formula & space group & system & theory & remark & result \\
\hline
orthorhombic ReMo$_{2}$WS$_{8}$ & Pmm2 & [001] axis strained uniaxially by -1.5% & optB88-vdW & - & DOS near E$_{F}$ (about ±0.4 eV) 0.249 states/eV per atom; strain energy E$_{s}$ 2.226 meV atom⁻¹; uniaxial stress (+ tensile, − compressive) -2.623 GPa \\
tetragonal ordered W$_{0.75}$Mo$_{0.25}$O$_{3}$ & I4mm & at p = 6 GPa & DFT (r2SCAN) & doubtful & electron effective mass 0.26 m_e \\